Simulation summary

1. CaY₂Pd (P4/mmm): r2SCAN mean atomic volume 29.6 Å3/atom
2. ordered In₀.₅Ga₀.₅P₀.₃₇₅As₀.₆₂₅ (Pm): r2SCAN cell parameter a 9.751 Å, lattice constant b 4.080 Å, c 9.845 Å
3. PtHg, thin film exposing the (110) face, thickness ≈ 8 Å, Cd substituted for the outermost Hg: WC density of states N(E) averaged over approximately E_F ± 0.2 eV 0.358 states/eV per atom
4. NiCoRuSi₂ (Pmma): MACE-MPA-0 (machine-learned potential) mean atomic volume 12.6 Å3/atom
5. BeTe (P4₂/mnm), bismuth incorporated on the tellurium sublattice (BiTe), sublattice concentration 1/16: HSE06 substitutional energy 2.68 eV
6. NiAg₂Cu₅ (Pmmm), platinum incorporated on the copper sublattice (PtCu) (next to 2 Ag and 10 Cu), sublattice concentration 1/20: HSE06 density of states N(E) averaged over approximately E_F ± 0.4 eV 0.265 states/eV per atom
7. CuCr₂Te₄ (I4₁/amd): optB86b-vdW density of states N(E) averaged over approximately E_F ± 0.4 eV 0.314 states/eV per atom, spin polarization near E_F 40.84 %, highest spin magnetic moment among all atomic sites 2.991 Bohr magnetons; vs lab value: CuCr2Te4 (spinel, Fd-3m): ordered moment = 3.1118 μB (for Cr, 4.2 K, B site)
8. Pt₇Ni (Fm-3m), neutral oxygen interstitial (Oᵢ), supercell of 32 atoms: PBEsol displacement d_max of the most displaced host atom 0.260 Å
9. TiPt2Ga (Pmmn), neutral Ga-on-Ti antisite, 32-atom cell, from the pure elements: HSE06 (remark: doubtful: it includes the strain energy of another functional's geometry) formation energy E_f 1.58 eV
10. Ag₂ZnSiTe₄ (I-4), bismuth incorporated on the silicon sublattice (BiSi), sublattice concentration 1/5: BLYP+U (remark: doubtful) total magnetization of the cell 0.249 Bohr magnetons, highest spin magnetic moment among all atomic sites 0.023 Bohr magnetons
11. ZrTaCSn (P-3m1): PBEsol bulk modulus K 158 GPa
12. MoSSe, chlorine incorporated on the sulfur sublattice (ClS) in a sheet, sublattice concentration 1/12: GFN1-xTB (tight binding) calculated largest E_g near the Fermi energy 1.058 eV, calculated HOMO-LUMO gap 0.000 eV
13. CaTlTeI (R3m): rVV10 elastic stiffness constant C13 16.22 GPa, elastic stiffness constant C33 35.15 GPa, elastic stiffness constant C44 11.74 GPa, VRH Poisson's ratio 0.299
14. Mg₂Cd₄SeTe₅ (P3m1), arsenic incorporated on the tellurium sublattice (AsTe) (site 1 of 5), sublattice concentration 1/15: PBEsol (remark: doubtful) total magnetization of the cell 0.403 Bohr magnetons, highest spin magnetic moment among all atomic sites 0.075 Bohr magnetons
15. NbWMo₄ (Cmm2): PBEsol density of states N(E) averaged over approximately E_F ± 0.2 eV 0.505 states/eV per atom
16. Zr₂CoGe (1 0 0) surface (P2₁/m), t_film = 10.1 Å: MACE-MPA-0 (machine-learned potential) surface formation energy 1.57 J/m²
17. NbPt2 (Immm): PBEsol density of states N(E) averaged over approximately E_F ± 0.4 eV 0.554 states/eV per atom
18. Ti4PdS8 (C2/m), P substituting for S (site 1 of 3), 1 in 16: r2SCAN+SOC density of states N(E) averaged over approximately E_F ± 0.4 eV 0.335 states/eV per atom
19. SrTe₃ (P-42₁m): PBEsol cell parameter a 7.764 Å, c 4.144 Å, mass density 6.254 g cm⁻³, average nearest-neighbour interatomic distance 3.022 Å, minimum interatomic distance 2.879 Å
20. BaSF (C2/m), (100) surface, 5.9 Å film: PBEsol CBM depth below vacuum 1.43 eV
21. ordered Mg₀.₇₅Hg₀.₂₅S (Cmmm), neutral mercury vacancy (VHg), 32-site supercell, all Δμ = 0 relative to the elemental phases: r2SCAN formation energy E_f 1.94 eV
22. Mn2SSe2 (R-3m), sheet, 2 layers: LDA density of states N(E) averaged over approximately E_F ± 0.2 eV 0.831 states/eV per atom, spin polarization near E_F 12.08 %, highest spin magnetic moment among all atomic sites 3.007 Bohr magnetons, atomic orbital magnetic moment (most magnetic element) 0.021 Bohr magnetons
23. IrCoGe₄ (P4/mmm): MACE-MPA-0 (machine-learned potential) mean atomic volume 16.4 Å3/atom
24. VW₃Cr₄ (P4/mmm): SevenNet-l3i5 (machine-learned potential) mean atomic volume 13.2 Å3/atom
25. Ca₃Cu₃AsPSb (P-62c): HSE06 calculated electronic band gap 0.28 eV
26. Ba₂MoO₄ (0 0 1) surface (I4/mmm), t_film = 20.2 Å: PBEsol surface formation energy 0.49 J/m²
27. Sc₂NiAl (P4/mmm): SevenNet-0 (machine-learned potential) wavenumber of the lowest-lying optical phonon at the Brillouin zone centre (negative if imaginary) 110.6 cm⁻¹
28. RbGeSbBr₆ (11-20) surface (P312), t_film = 3.6 Å: HSE06 calculated electronic band gap 2.96 eV
29. Hf₂TiNi₂ (0 0 1) surface (Immm), t_film = 4.2 Å: HSE06 work function Φ 3.33 eV
30. PtPdV₆SiGe₃ (Pm): PET-OMat-S (machine-learned potential) Voigt–Reuss–Hill shear modulus 55.38 GPa, polycrystalline Young's modulus (Hill) 149.5 GPa, highest zone-center phonon frequency of the computed cell 375.6 cm⁻¹, mixing energy relative to PtPdV₆Si₄ and PtPdV₆Ge₄ in the Pm structure -1.502 meV per atom, VRH Poisson's ratio 0.350, aggregate compressional wave velocity V_P 5.368 km/s
31. Al₃PAs₂ (1 0 0) surface (I-4m2), t_film = 7.9 Å: BLYP valence band maximum below the vacuum level 5.07 eV
32. ordered CdS₀.₂Te₀.₈ (Cm): HSE06 E_f -0.62 eV/atom